DFT results

* gas-phase ligand exchange Co(Me-amd)2 + AlH3 → CoH(Me-amd) + AlH2(Me-amd), Me-amd: N,N'-dimethylacetamidinate: PBE0-D3(BJ)//ωB97X-D3(BJ) (remark: not checked against measurements) ΔHr(T = 298 K) -61.4 kJ/mol
* amorphous 1:2:1 indium-gallium-zinc oxide, O atom (bonded to 2 In, 1 Ga and 1 Zn; to 2 In and 2 Ga without the defect; 3.62 Å from the defect) at an O vacancy (charge 0; the missing O was bonded to 1 In, 1 Ga and 1 Zn; nearest metals Ga at 1.7 Å, Zn at 1.7 Å, In at 2.9 Å, Ga at 3.1 Å and Ga at 3.2 Å): LAK on r2SCAN geometries (remark: such values missed their lab check; a learned potential made the glass; includes a lasting rearrangement of the glass) ¹⁷O quadrupole coupling constant (C_Q) -2.35 MHz